A (010)-oriented surface of orthorhombic Na5LiC6 in Imm2 (12.1 Å film) was studied in HSE06@PBE, where its calculated band gap equals 4.66 eV.